Calculations on monoclinic ordered CdS0.25Te0.25Se0.5 (Pm) with PBE0 (remark: doubtful: it includes the strain energy of another functional's geometry) yield a mixing enthalpy with respect to Pmm2 Cd4SSe3 and Pmm2 Cd4STe3 of 7.766 meV per atom.